{"formula": "Au2Cu3", "sg": "I4/mmm", "case": "at 6 GPa", "xc": "LAK", "density of states within about 0.2 eV of the Fermi energy [states/eV per atom]": 0.265}
{"formula": "D03 triiron aluminide", "case": "ε_biax = +2% in the (001) plane, all other strains zero", "xc": "TASK", "density of states within about 0.2 eV of the Fermi energy [states/eV per atom]": 0.791, "Fermi-surface average of vF [10⁵ m/s]": 3.404, "spin polarisation in the vicinity of the Fermi level [%]": -65.37, "largest atomic spin magnetic moment [μ_B]": 2.820, "lab value": "unstrained Fe3Al (D03, Fm-3m): ordered moment = 2.14 μB (for Fe, the other Fe site, not Fe1)"}
{"formula": "V4NiPd", "sg": "Cmmm", "xc": "r2SCAN+rVV10", "density of states within about 0.2 eV of the Fermi energy [states/eV per atom]": 0.981}
{"formula": "AuSnSb", "sg": "Pmn21", "case": "on the lattice of NiSnSb", "xc": "hybrid DFT (HSE06)", "density of states within about 0.2 eV of the Fermi energy [states/eV per atom]": 0.354}
{"formula": "vanadium disilicide (VSi2)", "sg": "Fddd", "xc": "AM05", "density of states within about 0.2 eV of the Fermi energy [states/eV per atom]": 0.486}
{"formula": "SrAg2P2", "sg": "I4/mmm", "case": "on the lattice of SrPd2P2", "xc": "HISS", "density of states within about 0.2 eV of the Fermi energy [states/eV per atom]": 0.072}
{"formula": "cobalt carbodiimide (CoCN2)", "sg": "P6_3/mmc", "case": "(0001) biaxial strain, ε = -3%", "xc": "r2SCAN+rVV10", "density of states within about 0.2 eV of the Fermi energy [states/eV per atom]": 0.317, "strain energy [meV per atom]": 13.93, "direction-averaged in-plane stress σip (positive for tension) [GPa]": -8.748}
{"formula": "TaRuCoZn", "sg": "F-43m", "xc": "LAK", "density of states within about 0.2 eV of the Fermi energy [states/eV per atom]": 0.109}
{"formula": "RhPdAg4", "sg": "Pmmm", "xc": "DFT (LDA)", "density of states within about 0.2 eV of the Fermi energy [states/eV per atom]": 0.578, "spin polarisation in the vicinity of the Fermi level [%]": -19.54, "largest atomic spin magnetic moment [μ_B]": 0.431}
{"formula": "MgZrZn", "sg": "P4/nmm", "case": "(001) biaxial strain, ε = +2.4%", "xc": "HSE12s", "density of states within about 0.2 eV of the Fermi energy [states/eV per atom]": 0.614, "direction-averaged in-plane stress σip (positive for tension) [GPa]": -0.485}
{"formula": "ScNi4Ag", "sg": "F-43m", "case": "same cell size and shape as NdNi4Ag", "xc": "DFT (r2SCAN)", "density of states within about 0.2 eV of the Fermi energy [states/eV per atom]": 1.163}
{"formula": "Re2Al", "sg": "I4/mmm", "xc": "rSCAN", "density of states within about 0.2 eV of the Fermi energy [states/eV per atom]": 0.448, "ħω_p (directional average) [eV]": 4.862, "basal-plane Drude plasma energy ħω_p [eV]": 5.107, "bare c-axis plasma frequency ωp,c [eV]": 4.333, "direction-averaged ρλ [10⁻¹⁶ Ω m²]": 12.02, "in-plane ρ0 × λ (⊥ c) [10⁻¹⁶ Ω m²]": 11.25}